Task: estimate the r2SCAN result for osmium incorporated on the hafnium sublattice in monoclinic HfO₂ (space group P2₁/c) (spin magnetic moments of 0 and 1 μB in charge states -2 and -3, respectively) (remark: one charge is never the lowest (negative U); this method missed its lab check).
Answer: charge-state transition level (−2/−3) referenced to the VBM 4.13 eV and charge-state transition level (−2/−3) under the CBM 0.46 eV